Simulation summary

bilayer of GaSe-type Ga2SSe (S-Ga-Ga-Se from the bottom) on GaS in AbbA CaaC stacking, atomic planes listed from the bottom, A/B/C for anions, layers strained to share one in-plane unit cell
functional: HSE06-D3(BJ) on r²SCAN+rVV10 geometries
remark: not checked against measurements; sensitive to the layer spacing, which this method didn't relax
energy referenced to the AbbA BccB configuration: 0.25 meV per unit cell